r2SCAN predicts that KBeScF6 in P2_1/m, no. 11 has a dNN(Be–F) of 1.52 Å, a dNN(Sc–F) of 2.08 Å and a dNN(K–F) of 2.72 Å.
r2SCAN predicts that PdAu2Al2 in Cmc21 has a dNN(Au–Al) of 2.60 Å and a dNN(Pd–Al) of 2.64 Å.
r2SCAN+SOC gives C18H16ClNO in P2_1, no. 4 a SOC-induced valence-band spin splitting of 0.00 meV and a spin-orbit-induced spin splitting in the conduction band of 0.00 meV.
r2SCAN+rVV10 gives C8H20BNaO4 in P2_12_12, no. 18 a ΔHf of -0.53 eV atom⁻¹.
r2SCAN predicts that CaMn6As4 in P-6m2, no. 187 has a spin polarization at EF of 100 %.
r2SCAN+U gives SrLa2Mn3O9 in P-3c1, no. 165 a La NQCC (absolute value) of 16.7 MHz and a highest La NQR frequency of 3.58 MHz.
r2SCAN gives Sc2Ta2C3 in C2/m, no. 12 an electronic density of states N(EF) with SO coupling of 0.39 per eV per atom and an E_coh (SOC) of 7.29 eV atom⁻¹.
r2SCAN gives Y2NbPt3Ge4 in P-4m2, no. 115 a bulk resistivity times mean free path along the axis where the product is largest of 218 ×10⁻¹⁶ Ω m².
r2SCAN gives Mg3ZrAu2 in Pmc2_1, no. 26 a spectral reflectance R(λ) at 450 nm of 63 %, a spectral reflectance R(λ) at 550 nm of 66 %, a spectral reflectance R(λ) at 633 nm of 64 % and a spectral reflectance R(λ) at 650 nm of 64 %.
r2SCAN+U predicts that MnCr2MoO8 in Cmmm, no. 65 has a compression modulus of 231 GPa.
r2SCAN gives ScZrPtGa in Amm2, no. 38 a volume-normalised absorption cross-section of a small spherical particle in water over 400–700 nm of 17 μm²/μm³ and a volume-normalised absorption cross-section of a small spherical particle in water over 700–1350 nm of 4.6 μm²/μm³.
r2SCAN predicts that MnPd4Au3 in I4/mmm, no. 139 has a spectral reflectance R(λ) at 450 nm of 57 %, a spectral reflectance R(λ) at 550 nm of 58 %, a spectral reflectance R(λ) at 633 nm of 60 % and a spectral reflectance R(λ) at 650 nm of 60 %.